| Crystal | Space group | Case | Method | Result |
|---|---|---|---|---|
| TlCo2Li | No. 194 | - | DFT (PBEsol) | volume 14.3 Å³ per atom |
| cubic ScPb2TaO6 | Fm-3m | - | DFT-LDA | volume 13.0 Å³ per atom |
| Zn2PCl | - | 2D sheet | PBE0@PBE | computed smallest direct gap 1.835 eV |
| HfMoCN | P3m1 | - | MACE-MPA-0 (machine-learned potential) | elastic constant C44 85.57 GPa; Poisson's ratio (Hill average) 0.304; longitudinal speed of sound in a polycrystal 6.052 km/s; transverse speed of sound in a polycrystal 3.211 km/s; elastic Debye temperature 473.8 K |